{"formula": "trigonal ordered Sr0.5Ca0.5CuAs", "sg": "P-3m1", "xc": "HSE06", "calculated direct band gap [eV]": 1.01, "calculated E_gap with SO coupling [eV]": 0.46}
{"formula": "orthorhombic FeHf2F11", "sg": "Ibam", "xc": "HSE06", "calculated direct band gap [eV]": 5.07, "calculated E_gap with SO coupling [eV]": 5.06}
{"formula": "tetragonal RbK2MnS4", "sg": "I-42m", "xc": "HSE06", "calculated direct band gap [eV]": 2.02}
{"formula": "Mg2ScSe3", "sg": "C2/m", "xc": "HSE06", "calculated direct band gap [eV]": 0.57}
{"formula": "K3AcBi2S6", "sg": "C2/m", "xc": "HSE06", "calculated direct band gap [eV]": 3.09, "calculated E_gap with SO coupling [eV]": 2.39, "calculated SOC-corrected minimum direct gap [eV]": 2.39}
{"formula": "monoclinic CaSnI4", "sg": "P2/m", "xc": "HSE06", "calculated direct band gap [eV]": 3.14, "calculated E_gap with SO coupling [eV]": 2.83, "calculated SOC-corrected minimum direct gap [eV]": 2.95}
{"formula": "monoclinic ordered CeBr0.5Cl2.5", "sg": "Pm", "xc": "HSE06", "calculated direct band gap [eV]": 4.64}
{"formula": "Rb2ZnPu3O12", "sg": "R-3m", "xc": "HSE06", "calculated direct band gap [eV]": 2.69}